Computed values

crystal & system & theory & remark & result \\
\hline
rhombohedral LaAlO$_3$ & nitrogen–fluorine defect pair (N$_{\mathrm{O}}$–F$_{\mathrm{O}}$), energetically preferred configuration in each charge state & HSE06 & rough, as the host's stress is far from linear; it may have changed its form; not checked against measurements & ΔE$_{form}$ (-2% biaxial strain, (001) plane, q = 0) 127 meV \\
α-quartz SiO$_2$ & oxygen–sulfur defect pair (O$_{\mathrm{i}}$–S$_{\mathrm{O}}$), energetically preferred configuration in each charge state & HSE06 & it may have changed its form; not checked against measurements & formation energy at -2% (001) biaxial strain relative to the unstrained crystal, charge state -2, Fermi level at the valence band maximum 483 meV \\